Computed values

Co₂NbB₄ [Immm] was studied in r²SCAN, where its formation enthalpy equals -0.49 eV per atom.
Mg₆CdS₇ [R3m] was studied in r2SCAN+rVV10+SOC (remark: doubtful: it includes the strain energy of another functional's geometry), where its formation enthalpy equals -1.57 eV per atom.